amorphous InZnO_x (In/Zn = 2/1), In atom (bonded to 6 O; 2.56 Å from the defect) at interstitial H (charge -1; as a hydroxyl; nearest metals Zn at 2.5 Å, In at 2.6 Å, In at 2.6 Å, Zn at 2.7 Å and In at 2.9 Å) / HSE06 on r²SCAN geometries (remark: such values missed their lab check, which had only other elements; a learned potential made the glass; it may ionize in a larger cell; metals trap two of the electrons, and in HSE06 such forms are almost never as stable as charge +1; includes a lasting rearrangement of the glass) / quadrupole coupling C_Q of ¹¹⁵In: -133 MHz